{"compound": "low-density amorphous SiO2", "system": "reaction Si-O + H2 → Si-H + H-O of one molecule with one Si-O bond, mean over 3 typical bonds", "method": "r2SCAN+rVV10", "remark": "this method missed its lab check on reaction energies; the glass is a bond-switching model; at some sites the attacked bond doesn't fully break", "E(product) − E(empty glass) − E(free molecule) [eV]": 1.69}
{"compound": "bare (001) surface of monoclinic HfO2", "system": "F atom (bonded to W; one of 2 alike) of intact adsorbed WF6, coverage 0.95 per nm²", "method": "HSE06 ΔSCF on r2SCAN+rVV10 geometries", "remark": "its lab check passed, but had no case like this; the surface is metastable, as it has a lower form; at best metastable, as a reacted form is lower; a bond of the surface opens; less sure, as electrons probably drifted into a level that the hole pulls down", "binding energy Eb of the fluorine 1s level with respect to the vacuum level of the surface without adsorbates (calibrated to one measured line) [eV]": 692.05}